Calculated properties

Task: estimate the HSE06 (partly with r²SCAN force constants) + T-matrix and Boltzmann transport result for Si incorporated on the P sublattice in gallium(III) phosphide (charge -1, no free-carrier scattering, 1e20 defects/cm³) (remark: the same calculation in r2SCAN missed its lab check on dopants that give free carriers).
Answer: lattice thermal conductivity at 300 K (with only the defect's mass change) 114 W/(m K)

Task: estimate the GGA-PBEsol result for the band of the symmetric C-H stretch of CH3 bonded to Si (one mode per cell) at the reacting site after the step SiH3CH3(g) → SiH2CH3* + H* (at the two atoms of one dimer (bare Si and bare Si)) on clean 2×1-reconstructed Si(001) surface (2.4 nm² cell) (remark: the product may have lower forms).
Answer: harmonic wavenumber 2953 cm-1